compound	case	functional	remark	quadrupole coupling C_Q of ¹⁷O [MHz]
a-InGaZnO₄ at a low density of 4.75 g/cm³	O atom (bonded to 2 In and 2 Zn; 2.83 Å from the defect) at an O vacancy holding one H (charge -1; as H on metal; the missing O was bonded to 1 In and 3 Zn; nearest metals Zn at 1.7 Å, In at 2.0 Å, Zn at 2.3 Å, Zn at 3.1 Å and Zn at 3.2 Å)	HSE06 on r2SCAN geometries	such values missed their lab check; a learned potential made the glass; it may ionize in a larger cell; metals trap two of the electrons, and in HSE06 such forms are almost never as stable as charge +1	2.94